Calculated properties

r²SCAN predicts that H interstitial in amorphous In-Ga-Zn-O (In:Ga:Zn = 2:2:1) (remark: a learned potential made the glass; not checked against measurements; the RPA puts such levels lower in energy) has a s.d. across samples of the charge transition level (CTL) for +1/-1 (each charge at its own lowest-energy site, hydride-only data for charge -1) of 0.11 eV.

HSE06 on r2SCAN+rVV10 geometries gives Gd-doped wurtzite GaN with Gd on 16.7% of cation sites (0 GPa, one Ga40Gd8N48 quasirandom supercell, lowest of the unconstrained ferroelectric switching paths found, 48 formula units) (remark: 4f levels left out) a calculated VBM–CBM gap (at the transition state) of 2.79 eV.